First-principles data

crystal & space group & system & method & remark & result \\
\hline
Ta$_3$W$_2$N$_5$ & P$\bar{6}$m2, no. 187 & point defect $\mathrm{Va_{N}}^{0}$ (site 2 of 3), calculated in a cell of 40 atoms & HSE06 hybrid DFT & - & electronic density of states near the Fermi level (within about 0.4 eV) 0.240 states/eV per atom \\
Nb$_2$Pt$_9$Au & P4/mmm, no. 123 & - & HSE06 hybrid DFT & - & electronic density of states near the Fermi level (within about 0.4 eV) 0.353 states/eV per atom \\
ordered Ba$_{0.5}$Sr$_{0.5}$Au$_2$ & - & (100)-cut slab, ~7 Å thick ({11-20} of the parent hexagonal lattice), outermost Au replaced by Ag & HSE06 hybrid DFT & - & computed E$_{gap}$ 0.00 eV \\
Bi2Ge3O9 & P63/m & - & WC & - & computed width of the largest electronic gap close to E$_F$ 3.056 eV; computed ε(lowest unoccupied) − ε(highest occupied) 3.056 eV \\
CrGeO$_4$ & I4$_1$md, no. 109 & - & DFT (PBEsol) & - & formation enthalpy -1.83 eV atom⁻¹ \\
TiTaCo2Al4 & Pmm2 & neutral Co-on-Ta antisite, 32-atom cell, from the pure elements & DFT (PBEsol) & - & formation energy -0.31 eV \\
Ag$_2$InSe$_2$S & Cc, no. 9 & - & PET-OMat-S (machine-learned potential) & without LO-TO splitting & top zone-centre optical mode 278 cm-1 \\
In3BAs2Sb2 & Cm & (010) surface, 4.2 Å film & HISS+SOC & - & computed minimum direct band gap 2.140 eV \\